* TiV$_{2}$Cr in P4/mmm, no. 123: r2SCAN magnetisation μ$_{0M}$ 0.35 T, DOS spin polarization at E$_{F}$ 19 %
* Fe(SO4)F in C2/c: r²SCAN+U ∂E$_{g}$/∂p 55.4 meV/GPa, calculated dE_g/d ln V -2.92 eV, d ln μ/d ln V of the magnetic moment μ 0.01, K 52.7 GPa
* TlCuNpTe$_{3}$ in Cmcm, no. 63: r²SCAN+rVV10 average net Bader charge per Tl atom 0.53 e, average net Bader charge per Cu atom 0.15 e, average net Bader charge per Np atom 1.66 e, average net Bader charge per Te atom -0.78 e
* Mg2Rh5InB2 in P4/mbm: r2SCAN In quadrupolar coupling magnitude 74.5 MHz, max. NQR freq. (In) 12.4 MHz, main component V$_{zz}$ of the EFG tensor at B 0.43 ×10²¹ V/m², η$_{Q}$(B) 0.08, B quadrupolar coupling magnitude 0.421 MHz, max. NQR freq. (B) 0.211 MHz